Computed values

bare TiN(100), reaction Ru(EtCp)2 → C14H17Ru* + H* (by C-H scission, on the surface's metal atoms; Ru(EtCp)2 = bis(ethylcyclopentadienyl)ruthenium) at a full inhibitor layer of dichlorodimethylsilane (bound by SiMe2Cl2 → SiC2H6Cl* + Cl*; 1.7 per nm²), less one molecule per cell,, 1.78 nm² cell; r2SCAN+rVV10 (remark: not checked against measurements; its electronic state is in doubt; other bonds change too); ΔE$_{r}$ for forming the adsorbed products from the non-interacting reactants -0.32 eV
perovskite KNbO3, (001) film at -2% biaxial strain, space group P4mm, pseudocubic axes a ≤ b; DFT (PBEsol) (remark: not checked against measurements); average polar shift of Nb in the a direction 0.000 Å; mean Nb polar displacement ⟨u$_{b}$⟩ 0.000 Å; mean Nb polar displacement along the c axis 0.206 Å
tantalum(III) nitride (TaN) [P$\bar{6}$m2], solute Al atoms, Δμ$_{i}$ ≤ 0 and vacancy E$_{f}$ ≥ 0 as the only bounds on the rich limits, no limits from other compounds; optB86b-vdW on r2SCAN geometries (remark: the same calculation in r2SCAN missed its lab check; may not be converged with the cell's size; this route is in doubt); Ta-rich equilibrium activation enthalpy of diffusion via V_N, with its most stable site as the zero of energy 9.75 eV; equilibrium activation energy for diffusion by the N vacancy mechanism, relative to its most stable site (N-rich limit) 17.76 eV
Cu_Ru substitutional defect at the coincidence-site interface of RuAl(110) and cubic (3C) SiC(111) with Si termination, 1.64 nm² of interface per solute atom, surface cell ratio 13:20, relative rotation 16.1°, residual SiC strain 0.8% / -1.3%; r2SCAN meta-GGA (remark: not checked against measurements; an idealized interface, with no sites tried inside the SiC; the host has moments that may be an artifact; includes a transfer of charge that parted faces wouldn't have); energy change on moving a substitutional solute atom from bulk RuAl to the SiC fracture surface 1.03 eV